Calculated properties

Formula & Space group & Case & Method & Remark & Result \\
\hline
tetragonal lead titanium oxide & - & Ti-site Ta (TaTi) & r²SCAN with HSE06 band edges & a further charge may be stable; this method missed its lab check & highest stable charge state 1 e; lowest stable charge state 0.00 e \\
normal spinel magnesium aluminum oxide & - & Al-site In (InAl) & r²SCAN with HSE06 band edges & - & highest stable charge state 0.00 e; lowest stable charge state -2 e \\
Zn2SnO4 & P4122 & Er on Zn's site, on the 4c site with 4 O neighbours at a mean 1.99 Å & r²SCAN with HSE06 band edges & a further charge may be stable; this method missed its lab check & highest stable charge state 1 e; lowest stable charge state 0.00 e \\
hafnium zirconate & P$\bar{1}$, No. 2 & Mg at an interstitial site (Mg$_{i}$), alloy with an ordered atomic arrangement & DD-RSH-CAM & the carriers may be the host's own; a lower state may be missing; a further charge may be stable; this method missed its lab check & highest stable charge state 2 e; lowest stable charge state 0.00 e \\
In$_4$AsP$_3$ & P$\bar{4}$3m, No. 215 & P-site F (FP), alloy with an ordered atomic arrangement & DD-RSH-CAM & - & highest stable charge state 2 e; lowest stable charge state 0.00 e \\
4H-carborundum & - & C-site Re (ReC), substitutional site 2a, coordination number 4 with Si ligands, mean bond length at the site 1.89 Å & r²SCAN with HSE06 band edges & a further charge may be stable & highest stable charge state 3 e; lowest stable charge state -1 e \\
paratellurite (tellurium(IV) oxide) & - & Te-site Si (SiTe) & DD-RSH-CAM & a further charge may be stable & highest stable charge state 0.00 e; lowest stable charge state -2 e \\
GaAl$_7$N$_8$ & Cm, No. 8 & Al-site P (PAl), ordered alloy, Wyckoff position 4b, coordinated by 4 N at an average distance of 1.89 Å & DD-RSH-CAM & - & highest stable charge state 2 e; lowest stable charge state -2 e \\
AlSb & F-43m & interstitial Cr & DFT-HSE06 & a lower state may be missing; this method missed its lab check & highest stable charge state 1 e \\
B3 aluminium arsenide & - & Al-site Cu (CuAl) & DFT-HSE06 & a further charge may be stable; this method missed its lab check & highest stable charge state 0.00 e; lowest stable charge state -2 e \\
B4 zinc(II) oxide & - & Zn-site Ir (IrZn) & DFT-HSE06 & a further charge may be stable & highest stable charge state 3 e; lowest stable charge state 0.00 e \\
anatase TiO2 & I41/amd & interstitial Na & r²SCAN with HSE06 band edges & a lower state may be missing & highest stable charge state 1 e; lowest stable charge state 0.00 e \\
monoclinic ZrO2 & P21/c & interstitial Co & r²SCAN with HSE06 band edges & a lower state may be missing; the carriers may be the host's own; a charge may not be stable & highest stable charge state 4 e \\
IGZO & R3m, No. 160 & O-site Br (BrO), 3a site, nearest neighbours 1 Ga + 3 Zn, d$_{avg}$ = 1.98 Å & DFT-HSE06 & a further charge may be stable; this method missed its lab check & highest stable charge state 1 e; lowest stable charge state 0.00 e \\
alpha-bismuth(III) telluride & - & Te-site B (BTe), 6c site, 3 Bi and 2 Te neighbors at an average distance of 3.36 Å & r²SCAN+rVV10 with HSE06 band edges & a further charge may be stable; this method missed its lab check & highest stable charge state 3 e \\
2H-molybdenum(IV) telluride & - & Zn at an interstitial site (Zn$_{i}$) & r²SCAN+rVV10 with HSE06 band edges & a further charge may be stable; a lower state may be missing & highest stable charge state 2 e; lowest stable charge state 0.00 e \\